Computed values

1. ReCoP(010) slab (No. 62), 5.6 Å thick film: DFT-PBEsol specific surface energy 2.66 J/m²
2. beta-Y2Si2O7 (C2/m), (110) surface, 10.7 Å film: DFT (LDA) (remark: doubtful: it includes the strain energy of another functional's geometry) specific surface energy 1.36 J/m²
3. ordered PdGe$_{0.5}$Si$_{0.5}$(100) slab (No. 31), 7.0 Å thick film: WC (remark: doubtful: it includes the strain energy of another functional's geometry) specific surface energy 1.52 J/m²
4. hexagonal close-packed Ti(0001) slab, 18.6 Å thick film: EAM (force field) specific surface energy 1.28 J/m²; vs measured: Ti (P63/mmc): mean surface energy = 1.7 J/m²
5. Cu2InAlO4 (R-3m), (11-20) surface, 7.7 Å film: DFT-r2SCAN (remark: doubtful: it includes the strain energy of another functional's geometry) specific surface energy 0.91 J/m²
6. VNbO4 (Imm2), (100) surface, 3.9 Å film: DFT-PBEsol specific surface energy 0.46 J/m²
7. SnP (I4mm), (100) surface, 5.7 Å film: PET-OMAD-S (machine-learned potential) specific surface energy 0.81 J/m²
8. beta-RuP$_4$(001) slab (No. 2), 11.7 Å thick film: rev-vdW-DF2 (remark: doubtful: it includes the strain energy of another functional's geometry) specific surface energy 1.74 J/m²
9. Mg$_2$Pb(110) slab (No. 225), 9.8 Å thick film: SevenNet-0 (machine-learned potential) specific surface energy 0.46 J/m²
10. W$_3$Ag(010) slab (No. 65), 8.8 Å thick film: r²SCAN+rVV10 (remark: doubtful: it includes the strain energy of another functional's geometry) specific surface energy 2.87 J/m²
11. In$_2$CS(11$\bar{2}$0) slab (No. 160), 7.7 Å thick film: DFT-PBE specific surface energy 0.73 J/m²
12. scheelite-type AgReO$_4$(001) slab, 11.3 Å thick film: SevenNet-0 (machine-learned potential) specific surface energy 0.15 J/m²
13. scheelite-type SrMoO$_4$(001) slab (No. 88), 12.2 Å thick film: PET-OMat-S (machine-learned potential) specific surface energy 0.37 J/m²
14. TiGeO$_4$(100) slab (No. 31), 4.4 Å thick film: LDA+U (remark: doubtful: it includes the strain energy of another functional's geometry) specific surface energy 2.51 J/m²
15. Ta3Ge2Si4 (C2), (001) surface, 6.7 Å film: r²SCAN+rVV10 (remark: doubtful: it includes the strain energy of another functional's geometry) specific surface energy 2.40 J/m²
16. Sr$_2$HfSnO$_6$(100) slab (No. 87), 5.8 Å thick film: DFT-r2SCAN specific surface energy 1.23 J/m²
17. δ-Pd2Al3 (P-3m1), (0001) surface, 10.4 Å film: DFT (LDA) (remark: doubtful: it includes the strain energy of another functional's geometry) specific surface energy 1.61 J/m²
18. ordered AlP$_{0.5}$As$_{0.5}$(11$\bar{2}$0) slab (No. 166), 5.5 Å thick film: MACE-MPA-0 (machine-learned potential) specific surface energy 0.79 J/m²
19. Al$_3$PAs$_2$(010) slab (No. 44), 6.0 Å thick film: MACE-MPA-0 (machine-learned potential) specific surface energy 0.64 J/m²
20. VPtNi (Imm2), (010) surface, 9.1 Å film: PW91 (remark: doubtful: it includes the strain energy of another functional's geometry) specific surface energy 2.91 J/m²
21. In$_4$AlAs$_2$Sb$_3$(010) slab (No. 8), 8.9 Å thick film: DFT-PBEsol specific surface energy 0.48 J/m²
22. NiAs-type CrSb (P63/mmc), (11-20) surface, 4.0 Å film: DFT (LDA) (remark: doubtful: it includes the strain energy of another functional's geometry) specific surface energy 1.03 J/m²
23. SnSSe (I41md), (110) surface, 10.6 Å film: PET-OMat-S (machine-learned potential) specific surface energy 0.25 J/m²
24. In$_5$N$_2$P$_3$(11$\bar{2}$0) slab (No. 160), 5.8 Å thick film: DFT-r2SCAN specific surface energy 0.69 J/m²
25. TiMo2 (Fmmm), (010) surface, 9.1 Å film: DFT-PBE specific surface energy 2.38 J/m²
26. Au$_3$In(100) slab (No. 139), 4.1 Å thick film: DFT-PBEsol specific surface energy 0.95 J/m²
27. PbSi2Ge3 (Imm2), (010) surface, 6.1 Å film: DFT-r2SCAN (remark: doubtful: it includes the strain energy of another functional's geometry) specific surface energy 1.07 J/m²
28. hexagonal NbSi$_2$(0001) slab, 8.8 Å thick film: DFT-PBE (remark: doubtful: it includes the strain energy of another functional's geometry) specific surface energy 2.21 J/m²
29. Ti$_2$HfCN$_2$(010) slab (No. 44), 6.5 Å thick film: DFT-PBEsol specific surface energy 1.64 J/m²
30. Heusler LiPd2Ge (Fm-3m), (110) surface, 8.5 Å film: DFT-PBEsol specific surface energy 1.01 J/m²
31. Ba2CaB2O6 (C2/m), (100) surface, 12.6 Å film: PBE+D3(BJ) (remark: doubtful: it includes the strain energy of another functional's geometry) specific surface energy 1.03 J/m²
32. ScNbO$_4$(100) slab (No. 31), 10.2 Å thick film: PET-OMAD-S+D3(BJ) (machine-learned potential) specific surface energy 1.38 J/m²